Computed values

[DFT-PBE] Ga6Se7 in #11: crystal density = 4.903 g/cc, average nearest-neighbor distance = 2.519 Å, unit-cell parameter a = 9.181 Å, b = 3.801 Å, c = 19.16 Å, β (conventional cell) = 100.5 degrees
[DFT-PBE] platinum monogermanide in #216: crystal density = 9.973 g/cc, average nearest-neighbor distance = 2.437 Å, unit-cell parameter a = 5.628 Å, d_min(Pt–any atom) = 2.437 Å
[DFT-PBE] Cu2AlB2 in #65: crystal density = 5.429 g/cc, average nearest-neighbor distance = 2.021 Å, unit-cell parameter a = 3.090 Å, b = 10.12 Å, c = 3.439 Å, average Cu-site bond length (6 nearest neighbors) = 2.418 Å
[DFT-PBEsol] La2RuAlO6 in #123, at p = 12 GPa: crystal density = 7.677 g/cc, average nearest-neighbor distance = 2.022 Å, average first-shell bond length around the La site = 2.660 Å
[DFT-PBE] Ba3Hf3Al2C2 in #115: crystal density = 6.874 g/cc, average nearest-neighbor distance = 2.613 Å, unit-cell parameter a = 4.789 Å, c = 10.80 Å, average first-shell bond length around the C site = 2.144 Å
[DFT-PBE] strontium zirconate in #74: crystal density = 5.302 g/cc, average nearest-neighbor distance = 2.193 Å, unit-cell parameter a = 5.869 Å, b = 8.239 Å, c = 5.876 Å, d_min(Zr–any atom) = 2.109 Å; vs observed: SrZrO3 (Pnma): density = 5.48 g/cm³
[PBE+D3(BJ)] SnCl3 in #162: crystal density = 3.371 g/cc, average nearest-neighbor distance = 2.648 Å, unit-cell parameter a = 6.587 Å, c = 5.901 Å, average Sn-site bond length (6 nearest neighbors) = 2.648 Å
[DFT-PBEsol] SnMgSeTe in #160: crystal density = 5.555 g/cc, average nearest-neighbor distance = 2.891 Å, unit-cell parameter a = 4.190 Å, c = 20.62 Å, average Mg-site bond length (6 nearest neighbors) = 2.882 Å
[PBE+D3(BJ)] fluorite-type barium chloride: crystal density = 3.577 g/cc, average nearest-neighbor distance = 3.155 Å, unit-cell parameter a = 7.286 Å, d_min(Ba–any atom) = 3.155 Å; vs observed: a = 7.34 Å (fluorite); BaCl2 (α, Pnma): density = 3.856 g/cm³
[DFT-PBE] rock-salt tin selenide in #225: crystal density = 5.897 g/cc, average nearest-neighbor distance = 3.031 Å, unit-cell parameter a = 6.061 Å, average Sn-site bond length (6 nearest neighbors) = 3.031 Å; vs observed: a = 6.02 Å (cF8); SnSe (orthorhombic distorted rock salt, Pnma): density = 6.18 g/cm³ (300 K)
[DFT-PBE] indium suboxide in #224 (remark: doubtful): crystal density = 6.079 g/cc; vs observed: In2O (phase not stated): density = 6.99 g/cm³
[DFT (LDA)] BeCd4Zn3O8 in Pm: crystal density = 6.524 g/cc, average nearest-neighbor distance = 1.911 Å, unit-cell parameter a = 5.770 Å, b = 3.226 Å, c = 10.71 Å, β (conventional cell) = 91.26 degrees
[DFT-PBEsol] hafnium germanate in #115: crystal density = 8.407 g/cc, unit-cell parameter a = 3.414 Å, c = 5.339 Å
[DFT-PBEsol] indium antimonide: crystal density = 5.690 g/cc, average nearest-neighbor distance = 2.820 Å, unit-cell parameter a = 6.512 Å, average Sb-site bond length (4 nearest neighbors) = 2.820 Å; vs observed: density = 5780 kg/m³ (zincblende, 298 K), a = 6.479 Å (298 K)
[DFT (r2SCAN)] Cd3O2Se in #164: crystal density = 7.682 g/cc, average nearest-neighbor distance = 2.479 Å, unit-cell parameter a = 3.567 Å, c = 8.791 Å, average Cd-site bond length (6 nearest neighbors) = 2.537 Å
[DFT-PBEsol] ordered ZnSe0.5Te0.5 in #115: crystal density = 5.569 g/cc, average nearest-neighbor distance = 2.508 Å, unit-cell parameter a = 4.148 Å, c = 5.846 Å, average Zn-site bond length (4 nearest neighbors) = 2.539 Å